Simulation summary

Compound & Space group & Method & Formation energy from the elements [eV atom⁻¹] \\
\hline
Rb3P7 & P41 & HSE06 & -0.47 \\